Calculated properties

Crystal & Space group & System & Functional & Remark & Result & expt. \\
\hline
Ge$_4$SSe$_3$ & Pm & +2% uniaxial strain parallel to [100] & r2SCAN+rVV10 & - & calculated E$_g$ (direct) 1.165 eV & - \\
PbCd$_2$SeTe$_2$ & Cm & - & GGA-PBEsol & - & orientationally averaged effective hole mass (harmonic average) 0.575 m0 & - \\
PbHg2Zn2O5 & C2/m & - & AM05 & - & cell volume per atom 13.1 Å³/atom & - \\
SnSi$_2$O$_6$ & C2/c & - & GGA-PBEsol & - & a-axis length 9.731 angstrom; cell parameter along the b axis 8.942 angstrom; cell parameter along the c axis 5.377 angstrom; mass density 4.081 g/cc; mean NN distance 1.668 angstrom; conventional unit-cell parameter β 109.6 degrees & - \\
In$_2$Ga$_4$Se$_3$S$_3$ & - & 2D sheet, uniaxial Δa/a$_0$ = +3%, with a the shortest lattice vector & HSE06@PBE & doubtful & CBM depth below vacuum 3.88 eV & - \\
AgCuAl$_2$S$_4$ & I$\bar{4}$ & - & MACE-MPA-0 (machine-learned potential) & - & single-crystal elastic constant C44 31.55 GPa; ν (Hill average) 0.348; polycrystalline longitudinal sound velocity 5.165 km/s; isotropic aggregate V$_S$ 2.495 km/s; Θ$_D$ (elastic) 306.4 K & - \\
w-BN & - & P = 4 GPa & LDA & - & static ε$_r$ 6.6 & BN (phase not stated) at ambient pressure: static permittivity 4 (ceramic, 298 to 373 K, at 10 MHz) \\
BeZnSeTe & Pmm2 & - & SCAN & - & calculated bandgap energy 1.73 eV & - \\